Simulation summary

Within SevenNet-0 (machine-learned potential), a neutral Al_In center in Al₃InPAs₃ (space group Pm) (32-atom supercell, referenced to the pure elements) is found to have a formation enthalpy of -0.7 eV.
Within r2SCAN, a neutral V_Y center in YRu₃B₂ (space group P6/mmm) (36-atom supercell, referenced to the pure elements) (remark: doubtful: it includes the strain energy of another functional's geometry) is found to have a formation enthalpy of 4.2 eV.
A neutral Nᵢ center in TaAl (space group P4/mmm) (cell size N_atoms = 32) was studied in PBEsol, where its maximum host-atom displacement equals 0.182 Å.
Within PBEsol, the (110) surface of fcc Ni (film thickness 11.0 Å) is found to have a net spin moment of 0.7 μ_B/atom.
Within PBEsol, the (100) surface of CoNi₂Al₃ (space group Cmmm) (film thickness 8.1 Å) is found to have a surface energy σ of 1.9 J/m^2.
Within r2SCAN+rVV10, a sheet of WMoO6 (space group Pmn21) (1 layer) is found to have a mh* (harmonic average over directions) of 1.153 mₑ.
Be₃ZnS₂Se₂ (space group R3m) was studied in PBEsol, where its mh* (harmonic average over directions) equals 0.425 mₑ, its G_VRH equals 47.98 GPa, its Hill-averaged Young's modulus equals 120.5 GPa, its elastic stiffness coefficient c11 equals 148.7 GPa and its elastic stiffness coefficient c12 equals 47.23 GPa.
Within LDA, a Se_Te center in 1T-CrTe₂ (space group P-3m1) (1/18 substitution) is found to have an electronic density of states near the Fermi level (within about 0.4 eV) of 0.498 states/eV per atom, a spin polarization near EF of 44.64 %, a total magnetic moment per cell of 21.84 Bohr magnetons and a maximum local spin moment of 3.055 Bohr magnetons.
A C_N center (next to 1 Ge and 3 Si) in GeSi₂N₄ (space group Imma) (1/16 substitution) was studied in PBEsol, where its energy of substitution equals 3.8 eV.
Within rSCAN, the (111) surface of antifluorite Na₂Te (film thickness 8.4 Å) is found to have an electron affinity (EA) of 1.7 eV.
VRuCoNiSi8 (space group Cm) was studied in PBEsol, where its average volume per atom equals 14 Å³ per atom.
Within HSE06, a 2D sheet of Cd₂AsPO₆ is found to have a calculated energy band gap of 2.9 eV.
Within PBE0@PBE, the (100) surface of SnGeO4 (space group Cmmm) (13.1 Å film) is found to have an electron affinity (EA) of 6.8 eV.
Within LAK, the (101) surface of TlGaTe2 (space group I4/mcm) (10.5 Å film) (remark: doubtful: it includes the strain energy of another functional's geometry) is found to have a surface energy σ of 0.3 J/m^2.
A thin film exposing the (11-20) face of LiPd (~10 Å thick, outermost Li replaced by Cd) was studied in LDA, where its electronic density of states near the Fermi level (within about 0.2 eV) equals 0.368 states/eV per atom.
The (11-20) surface of WCr₂P₃ (space group P-6m2) (film thickness 4.7 Å) was studied in PBE (remark: doubtful), where its calculated energy band gap equals 0.0 eV.
Within WC, the (101) surface of CuAl2-type Zr₂Rh (film thickness 10.5 Å) is found to have an electronic density of states near the Fermi level (within about 0.2 eV) of 1.282 states/eV per atom.
Within LDA, the (001) surface of CoNi2Si6 (space group Immm) (11.3 Å film) (remark: doubtful: it includes the strain energy of another functional's geometry) is found to have a surface energy σ of 1.8 J/m^2.
Within PBEsol+SOC, GeHfSn₂Si₂N₈ (space group Pm) (remark: doubtful: it includes the strain energy of another functional's geometry) is found to have an E_form of -0.6 eV/atom.
The (311) surface of fcc Cu (film thickness 9.7 Å) was studied in PBEsol, where its mean NN distance equals 2.466 Å, its film thickness (nucleus to nucleus) equals 8.420 Å and its shortest nearest-neighbor distance equals 2.448 Å.
Within LDA, the (11-20) surface of Pb₂SSe (space group R-3m) (film thickness 8.5 Å) (remark: doubtful: it includes the strain energy of another functional's geometry) is found to have a surface energy σ of 0.5 J/m^2.
GeSiCSn (space group P3m1) was studied in AM05, where its electronic density of states near the Fermi level (within about 0.2 eV) equals 0.054 states/eV per atom.
A neutral V_Se center in a sheet of HfSSe (cell size N_atoms = 36) was studied in LDA, where its maximum local spin moment equals 0.000 Bohr magnetons.
Ti₂CN (space group R-3m) was studied in r2SCAN, where its electronic density of states near the Fermi level (within about 0.4 eV) equals 0.305 states/eV per atom.